DFT results

| Crystal | Symmetry | Functional | Remark | Magnetic moment [μB/atom] |
|---|---|---|---|---|
| Cd<sub>6</sub>SbO<sub>8</sub> | Fm-3m | r2SCAN | - | 0.00 |
| NaPr<sub>3</sub>Ge<sub>4</sub>O<sub>13</sub> | P-1 | r2SCAN | 4f moments left out | 0.00 |
| Ba3SiO | Pnma | r2SCAN | - | 0.00 |
| KAlF<sub>4</sub> | P4/mbm | r²SCAN+rVV10 | - | 0.00 |
| K2VS2F | P2/m | r2SCAN | - | 0.00 |
| Sc<sub>2</sub>BiAs | P6<sub>3</sub>/mmc | r²SCAN+rVV10 | - | 0.00 |
| MnN | F-43m | r2SCAN | - | 0.00 |
| Y<sub>3</sub>Ag | Pnma | r²SCAN+rVV10 | - | 0.00 |
| Ag<sub>2</sub>CrF<sub>8</sub> | P-1 | r2SCAN | - | 0.00 |
| NaZn<sub>2</sub>InTe<sub>4</sub> | I-42m | HSEsol | - | 0.00 |
| ScTe<sub>2</sub> | Immm | r²SCAN+rVV10 | - | 0.00 |
| CuHgSeI | Pna2<sub>1</sub> | r²SCAN+rVV10 | - | 0.00 |
| Sr5ZnTl4 | P4/mmm | r2SCAN | - | 0.00 |
| Ba<sub>2</sub>Te<sub>3</sub> | P-1 | r2SCAN | - | 0.00 |
| Rb<sub>2</sub>PdF<sub>6</sub> | Fm-3m | r2SCAN | - | 0.00 |
| Ba<sub>3</sub>AlAs<sub>3</sub> | Cmce | r²SCAN+rVV10 | - | 0.00 |
| SiSe | R3m | r²SCAN+D4 | - | 0.00 |
| Zn<sub>3</sub>Al<sub>2</sub>SeS<sub>5</sub> | R3 | r²SCAN+rVV10 | - | 0.00 |
| ordered HgTe<sub>0.8</sub>S<sub>0.2</sub> | P3m1 | r²SCAN+rVV10 | - | 0.00 |
| Zr<sub>3</sub>Co<sub>3</sub>Tl | Cmcm | r2SCAN | - | 0.00 |
| Sb<sub>4</sub>P<sub>3</sub>S | Pm | r²SCAN+rVV10 | - | 0.00 |
| Co<sub>7</sub>Ir | Fm-3m | r2SCAN | - | 1.78 |
| MnVSbO<sub>6</sub> | Pbcn | r²SCAN+U | the magnetic order is undecided | 0.56 |
| NbFeSi | Pnma | r²SCAN+rVV10 | - | 0.00 |